Simulation summary

- orthorhombic Ta3Al (Cmcm), (110)-oriented surface: r2SCAN Ead (intact H2O, r2SCAN) -1.06 eV
- NiAs-type BaO (P63/mmc): r²SCAN+rVV10 formation energy from the elements -2.8 eV/atom [experiment: BaO (Fm-3m): formation enthalpy = -133.5 kcal/mol (298 K)]